- a-InGaZnO4 (cooling rate 3 K/ps), O atom (bonded to 3 Ga; 2.54 Å from the defect) at an O vacancy holding two H (charge +2; as one H on metal and a hydroxyl; the missing O was bonded to 3 Ga; nearest metals Ga at 1.6 Å, Ga at 2.1 Å, Ga at 2.7 Å, Ga at 2.9 Å and In at 3.4 Å): HSE06 on r2SCAN geometries (remark: such values missed their lab check; a learned potential made the glass; includes a lasting rearrangement of the glass) ¹⁷O quadrupole coupling C_Q (eQV_zz/h) 5.34 MHz